Calculated properties

(010) La$_2$Fe$_2$Al$_2$C surface [C2/m], 6.3-Å-thick slab by PBEsol => density of states N(E) averaged over approximately E$_F$ ± 0.2 eV 1.060 states/eV per atom
V$_2$Co$_2$Zn [P4/mbm] by PBEsol => density of states N(E) averaged over approximately E$_F$ ± 0.2 eV 0.769 states/eV per atom, G$_{VRH}$ 67.00 GPa, Young's modulus E in the Hill approximation 181.4 GPa, single-crystal elastic constant C11 263.4 GPa, single-crystal elastic constant C12 171.7 GPa, single-crystal elastic constant C13 171.6 GPa
Ga (elemental gallium) [Cmcm], (010)-oriented surface, 16.0-Å-thick slab by TM => density of states N(E) averaged over approximately E$_F$ ± 0.2 eV 0.393 states/eV per atom
(11$\bar{2}$0) KZrTe$_2$ surface [R3m], 6.1-Å-thick slab by r2SCAN => density of states N(E) averaged over approximately E$_F$ ± 0.2 eV 0.285 states/eV per atom
MoGeSi [P4/mmm], (110) surface, 9.2 Å film by HSE06 => density of states N(E) averaged over approximately E$_F$ ± 0.2 eV 0.286 states/eV per atom
PtAg2Cu4 [R3m], (11-20) surface, 5.4 Å film by N12 => density of states N(E) averaged over approximately E$_F$ ± 0.2 eV 0.371 states/eV per atom
(010) Ti$_5$WGe$_2$Si$_2$ surface [Cmmm], 8.7-Å-thick slab by HSE06 => density of states N(E) averaged over approximately E$_F$ ± 0.2 eV 0.526 states/eV per atom
Zr$_2$Ta$_2$Rh [I4/mmm] by r2SCAN+D3(BJ)+SOC => density of states N(E) averaged over approximately E$_F$ ± 0.2 eV 0.940 states/eV per atom
YTe$_2$, (100) film, around 11 Å in thickness by HSE06 (remark: doubtful) => density of states N(E) averaged over approximately E$_F$ ± 0.2 eV 0.297 states/eV per atom
La$_4$In$_2$O [I4/mmm] by r2SCAN => density of states N(E) averaged over approximately E$_F$ ± 0.2 eV 0.592 states/eV per atom
CaRuIrSi$_2$ [I$\bar{4}$m2] by r2SCAN+SOC => density of states N(E) averaged over approximately E$_F$ ± 0.2 eV 0.470 states/eV per atom
(100) Au$_6$AgIn$_2$ surface [P4$_2$/mnm], 13.3-Å-thick slab by vdW-DF-cx => density of states N(E) averaged over approximately E$_F$ ± 0.2 eV 0.343 states/eV per atom
Ti4Mo [I4/m], (100) surface, 10.7 Å film by HSEsol => density of states N(E) averaged over approximately E$_F$ ± 0.2 eV 0.981 states/eV per atom
Ba$_2$Pt$_6$GeAs [R$\bar{3}$m] by r2SCAN+SOC => density of states N(E) averaged over approximately E$_F$ ± 0.2 eV 0.408 states/eV per atom
(100) Ni$_2$CuAl surface [I4/mmm], 5.6-Å-thick slab by mBEEF => density of states N(E) averaged over approximately E$_F$ ± 0.2 eV 0.415 states/eV per atom
YRhBi2 [P4/nmm], (100) surface, 9.0 Å film by PBEsol => density of states N(E) averaged over approximately E$_F$ ± 0.2 eV 0.688 states/eV per atom
(101) ZrTiSn surface [P4/nmm], 10.6-Å-thick slab by PBEsol => density of states N(E) averaged over approximately E$_F$ ± 0.2 eV 1.281 states/eV per atom
(100) LuB$_2$C surface [Pbam], 13.3-Å-thick slab by PBEsol => density of states N(E) averaged over approximately E$_F$ ± 0.2 eV 0.213 states/eV per atom
KCuFCl2 [I4/mcm], (100) surface, 7.0 Å film by LDA => density of states N(E) averaged over approximately E$_F$ ± 0.2 eV 0.195 states/eV per atom
Au2AgZn [R-3m], (11-20) surface, 13.1 Å film by r2SCAN => density of states N(E) averaged over approximately E$_F$ ± 0.2 eV 0.280 states/eV per atom
(110) Sc$_2$SbTe surface [P4/mmm], 11.6-Å-thick slab by HSE06 => density of states N(E) averaged over approximately E$_F$ ± 0.2 eV 0.443 states/eV per atom
(10$\bar{1}$1) V$_4$C$_3$ surface [R$\bar{3}$m], 7.5-Å-thick slab by r2SCAN => density of states N(E) averaged over approximately E$_F$ ± 0.2 eV 0.501 states/eV per atom
(010) Nb$_5$Al surface [Cmmm], 6.8-Å-thick slab by PBEsol => density of states N(E) averaged over approximately E$_F$ ± 0.2 eV 1.510 states/eV per atom
LaCu3Ge2 [P63/mmc], (10-10) surface, 10.6 Å film by HSE06 => density of states N(E) averaged over approximately E$_F$ ± 0.2 eV 0.415 states/eV per atom